* CuNiCo2 in P3m1, (11-20) surface plane, 4.9-Å-thick slab: PBEsol workfunction 4.56 eV
* Sc3S2 in R-3m, (11-20) surface plane, 3.6-Å-thick slab: r2SCAN specific surface energy 1.23 J/m²
* AlCuRu4Mo2 in R-3m, (11-20) surface plane, 8.5-Å-thick slab: PBEsol specific surface energy 2.77 J/m²
* Na3TeH in Pm-3m, neutral Cu interstitial, 40-atom supercell, referenced to the pure elements: r2SCAN (remark: doubtful) ΔEf 3.15 eV
* NbCu3S2Te2 in Cmm2, Se incorporated on the S sublattice, 1 in every 8 substituted: r2SCAN lattice parameter a 7.981 angstrom, unit-cell edge length b 8.299 angstrom, unit cell dimension c 5.707 angstrom, ⟨d⟩ from the doped site to its 4 NNs 2.461 angstrom, lattice volume change on a per-atom basis 0.615 %
* AlAu in P4/nmm, neutral C interstitial, periodic cell with 32 atoms: HISS DOS near EF (about ±0.4 eV) 0.181 states/eV per atom
* GaAl2La3Ca6N3 in C2/m: r2SCAN computed band gap 0.00 eV
* Pt2Co in Cmcm, (001) surface plane, 5.7-Å-thick slab: PBEsol specific surface energy 2.50 J/m²
* Ag3Rh2Mg4 in P-3m1, (10-10) surface plane, 3.8-Å-thick slab: r2SCAN specific surface energy 1.31 J/m²
* NiPd5 in R32: MACE-MPA-0 (machine-learned potential) Hill-averaged shear modulus GH 46.83 GPa, aggregate Young's modulus Y (VRH) 127.2 GPa, C11 217.4 GPa, C12 139.3 GPa, C13 93.04 GPa, C33 259.0 GPa
* In6PtSr2 in P-3m1, (10-10) surface plane, 22.8-Å-thick slab: PBEsol computed band gap 0.00 eV
* Y6SbTe3S2 in C2/m: PBEsol DOS near EF (about ±0.4 eV) 0.411 states/eV per atom
* gold, substitutional Ir atom, 1 in every 27 substituted: r2SCAN+SOC (remark: doubtful) substitutional energy 1.12 eV
* Pt2RhMg3 in P-3m1, Cd incorporated on the Mg sublattice (next to 4 Pt and 4 Rh), 1 in every 24 substituted: PBEsol substitutional energy 0.89 eV
* Sc6SbAs3S2 in P-1, Ga substituting for Sc (next to 3 As, 2 S and 1 Sb), 1 in 18: r2SCAN lattice parameter a 3.874 angstrom, unit-cell edge length b 7.792 angstrom, unit cell dimension c 8.634 angstrom, ⟨d⟩ from the doped site to its 6 NNs 2.804 angstrom, lattice volume change on a per-atom basis 0.779 %
* CuWTa2 in P4/mmm, (110) surface plane, 11.5-Å-thick slab: PBEsol workfunction 4.89 eV